Crystal & Space group & Case & Theory & Remark & Result & experiment \\
\hline
Hg2MgTe5Zn2 & C2 & - & r²SCAN & - & calculated band gap 0.73 eV & - \\
CsLiNaSb & P21/m & - & LDA & - & mean electron mass 0.17 electron masses & - \\
MoAl5 & R-3c & - & AM05 & - & density of states within about 0.4 eV of the Fermi level 0.270 states/eV per atom & - \\
MnGeO2 & Cmc21 & -2% biaxial strain in the (010) plane & r²SCAN+rVV10 & - & longest distance from Ge to its first shell of neighbours 1.899 Å; strain normal to the (010) plane 1.618 % & - \\
GaNi2S3 & Cc & - & WC & doubtful: it includes the strain energy of another functional's geometry & energy of formation -0.55 eV per atom & - \\
Li3Sb2Y & P-3m1 & - & HSE06 & - & calculated band gap 0.00 eV & - \\
WC-type CTa & P-6m2 & - & HSE06 & - & density of states within about 0.2 eV of the Fermi level 0.659 states/eV per atom; mean Fermi velocity 4.432 10⁵ m/s; shear modulus (Hill average) 150.1 GPa; Young's modulus (Hill average) 388.5 GPa; elastic constant C11 563.1 GPa; elastic constant C12 183.6 GPa & CTa (Fm-3m): shear modulus = 221 GPa, Young's modulus = 560 GPa \\
CdHfMgZn & Cm & - & r²SCAN & - & energy of formation -0.10 eV per atom & - \\